MgCdTeSe (R3m, No. 160); r2SCAN+rVV10 and r2SCAN; elastic constant (C11) 70.0 GPa; elastic constant (C12) 35.1 GPa; elastic constant (C13) 30.1 GPa; elastic constant (C33) 71.7 GPa; elastic constant (C44) 12.3 GPa; elastic constant (C14) -6.1 GPa